Calculated properties

monoclinic Nd(IO3)3 [P21/c, No. 14], Cl_O, site 4e at 0.33 0.59 0.88, in equilibrium with the phases into which the crystal would decompose by r2SCAN with HSE06 band edges (remark: further charges may be stable) -> defect formation enthalpy with the Fermi energy at midgap 2.51 eV
CrN [Cmcm] by DFT (r2SCAN) -> minimum chromium–nitrogen bond distance d_min 2.06 Å
V2Fe3Ge2 [R3m], (10-11) surface, ending in half a plane of Ge over Fe, V, Fe, Ge and Fe and, on the other side, ending in half a plane of Ge over V by DFT (r2SCAN) -> averaged surface energy E_surf 2.75 J/m2, isotropic part of the mean tensile surface stress 2.4 N/m
orthorhombic Y2BiWO8(010) [Cmmm, No. 65], top layer 2 O, then Y2BiWO4 by DFT (r2SCAN) -> vertical relaxation of surface oxygen (negative towards the centre of the slab) 0.01 Å
4H-SiC [P63mc], Ga on Si's site next to Sc on Si's site by hybrid DFT (HSE06) -> binding energy (Fermi level at the valence band maximum, energy cost of separating the pair) 0.37 eV, binding energy (Fermi level in the middle of the gap, energy cost of separating the pair) -0.48 eV, binding energy (Fermi level at the conduction band minimum, energy cost of separating the pair) -0.48 eV, binding energy (neutral pair from neutral constituents, energy cost of separating the pair) 0.37 eV
rhombohedral PtS2 [R-3m, No. 166], V_Pt by r2SCAN+rVV10 with HSE06 band edges -> charge-state transition level (+2/+1) referenced to the VBM 0.18 eV, charge-state transition level (+2/+1) under the CBM 1.58 eV, charge-state transition level (+1/0) referenced to the VBM 0.52 eV, donor ionization energy (+1/0) 1.24 eV, acceptor ionization energy (0/-1) 1.24 eV, charge-state transition level (0/-1) under the CBM 0.52 eV
alpha-quartz SiO2, (Li_i–S_O) defect complex by hybrid DFT (HSE06) (remark: the host may rearrange around S_O–Li_i(0); the host may rearrange around S_O–Li_i(-1)) -> metastable acceptor ionization energy (0/-1) 5.43 eV, metastable charge-state transition level (0/-1) under the CBM 2.35 eV
alpha-ZnAl2S4(100), top layer half a plane of Zn, then 2 S, from the bulk band edges by hybrid DFT (HSE06) -> CBM depth below vacuum 3.51 eV
HgCdTe2 [P-4m2], Te on Cd's site by r2SCAN+rVV10 with HSE06 band edges (remark: further charges may be stable) -> number of unpaired electrons (q = +2) 0.00, number of unpaired electrons (q = +1) 1, number of unpaired electrons (q = 0) 0.00
monoclinic La(SO4)Cl(100) [P21/c, No. 14], top layer O, then SO, from the bulk band edges by hybrid DFT (HSE06) -> CBM depth below vacuum 2.91 eV
MgO [Fm-3m], Li on Mg's site next to Sc on Mg's site by hybrid DFT (HSE06) -> charge-state transition level (+1/0) referenced to the VBM 0.02 eV, donor ionization energy (+1/0) 6.52 eV
monoclinic ScInF4 [C2/c, No. 15], H_i, in the growth that favours it most by r2SCAN with HSE06 band edges -> defect formation energy at the valence band maximum (q = +1) 0.60 eV, defect formation energy at the valence band maximum (q = 0) 1.79 eV, defect formation energy at the valence band maximum (q = -1) 3.92 eV
cubic MgInCr4Se8(100) [F-43m, No. 216], top layer half a plane of In, then 2 Se by DFT (r2SCAN) -> averaged surface energy E_surf 0.55 J/m2, isotropic part of the mean tensile surface stress 1.6 N/m
Mg2Ni3O8 [C2/m], (100) surface, ending in Mg over 4 O, from the bulk band edges by hybrid DFT (HSE06) -> ionization potential 10.04 eV
K2GeAs2 [Ibam], interstitial As by r2SCAN+rVV10 with HSE06 band edges -> number of unpaired electrons (q = +1) 0.00, number of unpaired electrons (q = 0) 1, number of unpaired electrons (q = -1) 0.00
rhombohedral KTlO2 [R-3m, No. 166], K_i by DD-RSH-CAM -> charge-state transition level (+1/0) referenced to the VBM 2.97 eV, donor ionization energy (+1/0) 0.03 eV
cubic La3Cu3Bi4 [I-43d, No. 220], Zr_La by r2SCAN+rVV10 with HSE06 band edges -> charge-state transition level (+1/0) referenced to the VBM 0.53 eV, donor ionization energy (+1/0) 0.01 eV
SmRu2Ge2 [I4/mmm], (103) surface, ending in Ru over Ge by DFT (r2SCAN) -> tensile surface stress τ averaged over in-plane directions 0.7 N/m
zinc blende ZnS, (Al_Zn–Ag_Zn) defect complex by hybrid DFT (HSE06) -> binding energy ((Ag_Zn–Al_Zn)• from Ag_Zn× + Al_Zn•, energy cost of separating the pair) 0.15 eV, binding energy ((Ag_Zn–Al_Zn)× from Ag_Zn′ + Al_Zn•, energy cost of separating the pair) 0.50 eV
monoclinic SrLaMgTaO6 [Pc, No. 7], F_O, site 2a at 0.0 0.48 0.79 by r2SCAN with HSE06 band edges (remark: further charges may be stable) -> zero-phonon line (ZPL) for hole capture at q = 0 4.90 eV, lattice reorganization energy λ (h⁺ capture, initial q = 0) 1.13 eV, mean phonon energy of the q → q + 1 hole-capture transition with q = 0 66 meV, lower bound on the HR factor for hole capture at charge 0 17.0, ΔEb (classical, nonradiative hole capture, q = 0) 3.14 eV, free-to-bound emission peak (radiative hole capture, initial q = 0) 3.77 eV
HfSiO4 [I41/amd], S migration by the vacancy mechanism, zircon-type, on O's site, paired with a vacancy of O, charge +2 by DFT (r2SCAN) -> migration barrier for 3D percolation 2.47 eV
LaPt2B [P6222], (10-10) surface, ending in 2 Pt over LaB by DFT (r2SCAN) -> work function Φ 3.96 eV
hexagonal InAlO3 [P63/mmc, No. 194], H_i by hybrid DFT (HSE06) -> charge-state transition level (+1/-1) referenced to the VBM 3.74 eV, charge-state transition level (+1/-1) under the CBM 0.31 eV
monoclinic BaSc2Si3O10 [P21/m, No. 11], V_Ba by r2SCAN with HSE06 band edges -> number of unpaired electrons (q = +2) 0.00, number of unpaired electrons (q = -1) 1, number of unpaired electrons (q = -2) 0.00